In2 La1 Y3 (Pmc21, no. 26) / MACE-MPA-0 (machine-learned potential) / shear modulus (VRH average) 12.66 GPa / polycrystalline Young's modulus (Hill) 34.63 GPa / Hill-averaged Poisson ratio 0.368 / polycrystalline P-wave velocity 3.202 km s⁻¹ / transverse wave speed cT in a polycrystalline solid 1.463 km s⁻¹ / Debye temperature ΘD from the average sound velocity 158.5 K
Ag3 Au2 (R-3m, no. 166) / EAM (force field) / shear modulus (VRH average) 33.09 GPa / polycrystalline Young's modulus (Hill) 91.06 GPa / single-crystal elastic constant C11 187.1 GPa / single-crystal elastic constant C12 106.0 GPa / single-crystal elastic constant C13 84.96 GPa / single-crystal elastic constant C33 177.2 GPa
Bi2 Pt1 Ru1 Ti2 (I-42d, no. 122) / MACE-MPA-0 (machine-learned potential) / shear modulus (VRH average) 19.84 GPa / polycrystalline Young's modulus (Hill) 56.36 GPa / single-crystal elastic constant C11 169.7 GPa / single-crystal elastic constant C12 96.23 GPa / single-crystal elastic constant C13 92.54 GPa / single-crystal elastic constant C33 161.7 GPa
As3 Nb2 P5 Ta2 (P1, no. 1) / PET-OMat-S (machine-learned potential) / shear modulus (VRH average) 83.68 GPa / polycrystalline Young's modulus (Hill) 206.3 GPa / frequency of the highest optical mode at Γ in the computed cell 346.2 cm-1 / E_mix (ref. TaNbAs4 and TaNbP4, both Cm) 11.83 meV atom⁻¹ / Hill-averaged Poisson ratio 0.233 / polycrystalline P-wave velocity 5.653 km s⁻¹
Pb2SSe (Cmmm) / PET-OMat-S (machine-learned potential) / shear modulus (VRH average) 24.38 GPa / polycrystalline Young's modulus (Hill) 62.60 GPa / Hill-averaged Poisson ratio 0.284
Cu2 In1 Si1 (P21/m, no. 11) / MACE-MPA-0 (machine-learned potential) / shear modulus (VRH average) 22.43 GPa / polycrystalline Young's modulus (Hill) 61.45 GPa / Hill-averaged Poisson ratio 0.370 / polycrystalline P-wave velocity 3.978 km s⁻¹ / transverse wave speed cT in a polycrystalline solid 1.808 km s⁻¹ / Debye temperature ΘD from the average sound velocity 239.2 K
Cd4 Hg3 S6 Se1 (Cm, no. 8) / PBEsol / shear modulus (VRH average) 16.53 GPa / polycrystalline Young's modulus (Hill) 45.39 GPa / Hill-averaged Poisson ratio 0.373
K3 Na1 Nb4 O12 (Im-3m, no. 229) / SevenNet-l3i5+D3(BJ) (machine-learned potential) / shear modulus (VRH average) 102.0 GPa / polycrystalline Young's modulus (Hill) 257.8 GPa / frequency of the highest optical mode at Γ in the computed cell 836.7 cm-1 / Hill-averaged Poisson ratio 0.264 / polycrystalline P-wave velocity 8.416 km s⁻¹ / transverse wave speed cT in a polycrystalline solid 4.769 km s⁻¹
FeRh2Al3 (P4/mmm) / SevenNet-0 (machine-learned potential) / shear modulus (VRH average) 47.81 GPa / polycrystalline Young's modulus (Hill) 130.1 GPa / single-crystal elastic constant C11 181.0 GPa / single-crystal elastic constant C12 141.6 GPa / single-crystal elastic constant C13 140.1 GPa / single-crystal elastic constant C33 197.8 GPa
Co10 Ni3 Pt3 (Imm2, no. 44) / MACE-MPA-0 (machine-learned potential) / shear modulus (VRH average) 108.6 GPa / polycrystalline Young's modulus (Hill) 279.3 GPa / frequency of the highest optical mode at Γ in the computed cell 244.2 cm-1 / E_mix (ref. Co5Pt3 and Co5Ni3, both Cmmm) 7.259 meV atom⁻¹ / Hill-averaged Poisson ratio 0.287 / polycrystalline P-wave velocity 5.573 km s⁻¹
Ag3 Cu1 Te4 Ti1 (I222, no. 23) / PET-OMat-S (machine-learned potential) / shear modulus (VRH average) 14.33 GPa / polycrystalline Young's modulus (Hill) 38.32 GPa / frequency of the highest optical mode at Γ in the computed cell 244.4 cm-1 / E_mix (ref. Cu4TiTe4 and Ag4TiTe4, both I-42m) -10.46 meV atom⁻¹ / Hill-averaged Poisson ratio 0.337 / polycrystalline P-wave velocity 3.088 km s⁻¹
Co1 Ni3 Pd3 (R3m, no. 160) / MACE-MPA-0 (machine-learned potential) / shear modulus (VRH average) 72.48 GPa / polycrystalline Young's modulus (Hill) 191.7 GPa / single-crystal elastic constant C11 296.2 GPa / single-crystal elastic constant C12 134.0 GPa / single-crystal elastic constant C13 110.0 GPa / single-crystal elastic constant C33 315.5 GPa
Ba1 Mg1 Zn2 (R-3m, no. 166) / PET-OMat-S (machine-learned potential) / shear modulus (VRH average) 9.87 GPa / polycrystalline Young's modulus (Hill) 26.50 GPa / single-crystal elastic constant C11 55.45 GPa / single-crystal elastic constant C12 23.94 GPa / single-crystal elastic constant C13 17.76 GPa / single-crystal elastic constant C33 33.49 GPa
MnNiV2O7 (C2) / PET-OMat-S (machine-learned potential) (remark: not the ground state) / shear modulus (VRH average) 38.09 GPa / polycrystalline Young's modulus (Hill) 102.5 GPa / frequency of the highest optical mode at Γ in the computed cell 850.1 cm-1 / E_mix (ref. Ni2V2O7 and Mn2V2O7, both C2/m) -0.730 meV atom⁻¹ / Hill-averaged Poisson ratio 0.345 / polycrystalline P-wave velocity 6.442 km s⁻¹
Hf1 Ir2 Sc1 (P4/mmm, no. 123) / PET-MAD-S 1.6 (machine-learned potential) / shear modulus (VRH average) 57.10 GPa / polycrystalline Young's modulus (Hill) 152.8 GPa / single-crystal elastic constant C11 201.8 GPa / single-crystal elastic constant C12 107.5 GPa / single-crystal elastic constant C13 146.2 GPa / single-crystal elastic constant C33 249.6 GPa
Ca1 F2 Sr1 (R-3m, no. 166) / SevenNet-l3i5 (machine-learned potential) / shear modulus (VRH average) 23.00 GPa / polycrystalline Young's modulus (Hill) 56.54 GPa / single-crystal elastic constant C11 78.22 GPa / single-crystal elastic constant C12 25.91 GPa / single-crystal elastic constant C13 14.31 GPa / single-crystal elastic constant C33 55.03 GPa
Cd2 Se1 Te7 Zn6 (Pmm2, no. 25) / Stillinger-Weber (force field) / shear modulus (VRH average) 23.92 GPa / polycrystalline Young's modulus (Hill) 63.16 GPa / frequency of the highest optical mode at Γ in the computed cell 292.9 cm-1 / E_mix (ref. Zn8SeTe7 and Cd8SeTe7, both Pmm2) 19.19 meV atom⁻¹ / Hill-averaged Poisson ratio 0.320 / polycrystalline P-wave velocity 3.980 km s⁻¹
Co4 Cu1 Ni5 (Cm, no. 8) / PET-OMat-S (machine-learned potential) / shear modulus (VRH average) 84.31 GPa / polycrystalline Young's modulus (Hill) 220.5 GPa / Hill-averaged Poisson ratio 0.307 / polycrystalline P-wave velocity 5.798 km s⁻¹ / transverse wave speed cT in a polycrystalline solid 3.057 km s⁻¹ / Debye temperature ΘD from the average sound velocity 458.8 K
Ag1 Co2 Cu2 (P3m1, no. 156) / MACE-MPA-0 (machine-learned potential) / shear modulus (VRH average) 45.03 GPa / polycrystalline Young's modulus (Hill) 121.3 GPa / single-crystal elastic constant C11 227.6 GPa / single-crystal elastic constant C12 122.6 GPa / single-crystal elastic constant C13 71.43 GPa / single-crystal elastic constant C33 212.2 GPa
Hf1 Pt7 (I4/mmm, no. 139) / PET-OMat-S (machine-learned potential) / shear modulus (VRH average) 67.92 GPa / polycrystalline Young's modulus (Hill) 185.4 GPa / single-crystal elastic constant C11 285.4 GPa / single-crystal elastic constant C12 200.6 GPa / single-crystal elastic constant C13 199.0 GPa / single-crystal elastic constant C33 291.5 GPa
Cu2 Ni1 Pt1 (I-4m2, no. 119) / PBEsol / shear modulus (VRH average) 70.33 GPa / polycrystalline Young's modulus (Hill) 190.1 GPa / single-crystal elastic constant C11 264.4 GPa / single-crystal elastic constant C12 186.0 GPa / single-crystal elastic constant C13 186.9 GPa / single-crystal elastic constant C33 267.4 GPa
Hg8 S5 Se6 Te1 Zn4 (Cm, no. 8) / Stillinger-Weber (force field) / shear modulus (VRH average) 23.18 GPa / polycrystalline Young's modulus (Hill) 62.02 GPa / frequency of the highest optical mode at Γ in the computed cell 411.0 cm-1 / E_mix (ref. Hg4Zn2Se3Te3 and Hg4Zn2Se3S3, both P3m1) 5.239 meV atom⁻¹ / Hill-averaged Poisson ratio 0.338 / polycrystalline P-wave velocity 3.631 km s⁻¹
Fe1 Pt4 Rh5 (P4/mmm, no. 123) / PET-OMat-S (machine-learned potential) (remark: not the ground state) / shear modulus (VRH average) 94.92 GPa / polycrystalline Young's modulus (Hill) 244.8 GPa / single-crystal elastic constant C11 318.6 GPa / single-crystal elastic constant C12 90.28 GPa / single-crystal elastic constant C13 158.1 GPa / single-crystal elastic constant C33 302.0 GPa
Au1 O1 Rb1 (I4/mmm, no. 139) / HSE06 / shear modulus (VRH average) 11.96 GPa / polycrystalline Young's modulus (Hill) 31.34 GPa / single-crystal elastic constant C11 51.49 GPa / single-crystal elastic constant C12 20.70 GPa / single-crystal elastic constant C13 14.43 GPa / single-crystal elastic constant C33 47.23 GPa
Ga1 I4 K2 Na1 (P2/m, no. 10) / PET-OMat-S (machine-learned potential) / shear modulus (VRH average) 6.63 GPa / polycrystalline Young's modulus (Hill) 16.95 GPa / Hill-averaged Poisson ratio 0.279
Al1 La1 O6 Ru2 (Pmn21, no. 31) / MACE-MPA-0 (machine-learned potential) / shear modulus (VRH average) 52.37 GPa / polycrystalline Young's modulus (Hill) 143.5 GPa / Hill-averaged Poisson ratio 0.370 / polycrystalline P-wave velocity 6.067 km s⁻¹ / transverse wave speed cT in a polycrystalline solid 2.758 km s⁻¹ / Debye temperature ΘD from the average sound velocity 413.8 K
Ag6 Cu1 Pt7 (Amm2, no. 38) / EAM (force field) / shear modulus (VRH average) 48.62 GPa / polycrystalline Young's modulus (Hill) 131.6 GPa / frequency of the highest optical mode at Γ in the computed cell 193.0 cm-1 / E_mix (ref. Ag3Cu4 and Ag3Pt4, both I4/mmm) -40.92 meV atom⁻¹ / Hill-averaged Poisson ratio 0.354 / polycrystalline P-wave velocity 3.667 km s⁻¹
Rb2MgFeH6 (P-3m1) / SG4 / shear modulus (VRH average) 13.71 GPa / polycrystalline Young's modulus (Hill) 33.91 GPa / single-crystal elastic constant C11 37.01 GPa / single-crystal elastic constant C12 12.66 GPa / single-crystal elastic constant C13 -1.72 GPa / single-crystal elastic constant C33 114.6 GPa
Cd1 Hg3 S2 Se1 Te1 (Amm2, no. 38) / r2SCAN / shear modulus (VRH average) 12.76 GPa / polycrystalline Young's modulus (Hill) 35.35 GPa / E_mix (ref. CdHg3S2Te2 and CdHg3S2Se2, both Amm2) 12.70 meV atom⁻¹ / Hill-averaged Poisson ratio 0.385 / polycrystalline P-wave velocity 3.118 km s⁻¹ / transverse wave speed cT in a polycrystalline solid 1.349 km s⁻¹
Pd4 Ru3 (C2/m, no. 12) / PET-MAD-S 1.6 (machine-learned potential) / shear modulus (VRH average) 86.70 GPa / polycrystalline Young's modulus (Hill) 227.8 GPa / frequency of the highest optical mode at Γ in the computed cell 224.7 cm-1 / Hill-averaged Poisson ratio 0.314 / polycrystalline P-wave velocity 5.134 km s⁻¹ / transverse wave speed cT in a polycrystalline solid 2.674 km s⁻¹
S2 Sc6 Se1 Te3 (C2/m, no. 12) / PET-OMat-S (machine-learned potential) / shear modulus (VRH average) 39.73 GPa / polycrystalline Young's modulus (Hill) 101.2 GPa / Hill-averaged Poisson ratio 0.274 / polycrystalline P-wave velocity 5.043 km s⁻¹ / transverse wave speed cT in a polycrystalline solid 2.816 km s⁻¹ / Debye temperature ΘD from the average sound velocity 333.2 K
In2 La2 Ni1 Pt3 (P3m1, no. 156) / PET-OMat-S (machine-learned potential) / shear modulus (VRH average) 28.53 GPa / polycrystalline Young's modulus (Hill) 77.12 GPa / single-crystal elastic constant C11 143.1 GPa / single-crystal elastic constant C12 90.24 GPa / single-crystal elastic constant C13 60.97 GPa / single-crystal elastic constant C33 97.70 GPa